Computed values

According to DFT-HSE06, V$_{3}$MoO$_{6}$ [R3, No. 146] has a calculated direct gap E$_{g}$^dir of 1.79 eV.